Computed values

Hf$_6$C$_5$O in C2/m, #12 was studied in r2SCAN+D3(BJ)-ATM, where its ΔE$_f$ equals -1.49 eV atom⁻¹.
The (11-20) surface of FeCoNi2 in P-3m1 (3.7 Å film) was studied in EV93, where its net magnetic moment μ equals 1.58 μ_B/atom.
In$_5$NiCo$_4$ in P4/mmm, #123 was studied in DFT (LDA), where its DOS near E$_F$ (about ±0.2 eV) equals 0.627 states/eV per atom, its electron spin polarization in an energy window around E$_F$ equals 8.55 % and its largest local spin magnetic moment μ$_{spin}$ equals 0.636 μB.
In substituting for Zn (9-fold site) in Pt2Zn3Ge2 in P63/mmc (1 in 18) was studied in OFR2 (remark: doubtful: it includes the strain energy of another functional's geometry), where its ΔE$_{sub}$ equals 0.81 eV.
Within rVV10, IrMnCaGe$_2$ (100) in I$\bar{4}$m2, #119 (thickness t = 8.0 Å) is found to have a DOS near E$_F$ (about ±0.2 eV) of 0.547 states/eV per atom, an electron spin polarization in an energy window around E$_F$ of 4.40 % and a largest local spin magnetic moment μ$_{spin}$ of 3.212 μB.
Within DFT (r2SCAN), Al$_5$Co$_2$ in R$\bar{3}$m, #166 is found to have a DOS near E$_F$ (about ±0.2 eV) of 0.455 states/eV per atom, an electron spin polarization in an energy window around E$_F$ of -37.38 % and a largest local spin magnetic moment μ$_{spin}$ of 0.961 μB.
Within r2SCAN+SOC, a tantalum substitutional on niobium (Ta$_{\mathrm{Nb}}$) (site 1 of 5) in RhMoNb$_{14}$ in P4/mmm, #123 (1 of 28 replaced) (remark: doubtful: it includes the strain energy of another functional's geometry) is found to have a ΔE$_{sub}$ of -0.05 eV.
Within HSE03, WV$_9$ in P2$_1$/m, #11 is found to have a DOS near E$_F$ (about ±0.4 eV) of 1.266 states/eV per atom.
zircon-type holmium arsenate (110) (thickness t = 5.0 Å) was studied in hybrid DFT (HSE06), where its net magnetic moment μ equals 0.67 μ_B/atom.
TiZr$_3$Se$_{12}$ in Cm, #8 was studied in MACE-MPA-0 (machine-learned potential) (remark: doubtful: it includes the strain energy of another functional's geometry), where its ΔE$_f$ equals -0.98 eV atom⁻¹.
Au$_2$Ni$_4$Mn$_2$N in I4/mmm, #139 was studied in DFT (r2SCAN) (remark: not the ground state), where its net magnetic moment μ equals 1.00 μ_B/atom.
Within DFT-PBEsol, Zr$_5$CaN$_6$ (010) in C2/m, #12 (thickness t = 9.7 Å) is found to have a WF of 2.90 eV.